We ran r²SCAN+rVV10 on triclinic C2H7N3S2 [P-1] (pressurized to 1 GPa) and found that its calculated band gap is 1.6 eV. We ran HSEsol on cubic RhSi2 (rhodium silicide) [Fm-3m] and found that its calculated band gap is 0.0 eV.